Computed values

| Compound | Symmetry | Functional | Remark | ΔE_mix vs. Cmmm Zr4CN and Cmmm Ti4CN [meV atom⁻¹] |
|---|---|---|---|---|
| Zr7TiC2N2 | #44 | LDA | doubtful: it includes the strain energy of another functional's geometry | 27.16 |